When an As vacancy near the interface of pseudomorphic In0.5Al0.5As on In0.5Ga0.5As(001) (depth in In0.5Al0.5As = 5.1 Å relative to interface 1, first-shell neighbours 2×Al, 2×In) is calculated with HSE06 hybrid DFT (remark: one site in one model; one charge is only metastable; this method missed its lab check; includes rebonding), the vertical trap level above E_V of In0.5Ga0.5As, charge state 0 → -1 is 1.16 eV, the energy gained by relaxing the defect in charge state -1 from the geometry of charge state 0 is 0.50 eV, the vertical trap level above E_V of In0.5Ga0.5As, charge state -1 → 0 is 0.11 eV, the energy gained by relaxing the defect in charge state 0 from the geometry of charge state -1 is 0.55 eV and the configuration-coordinate difference ΔQ between the 0 and -1 charge states is 11.5 amu^½ Å.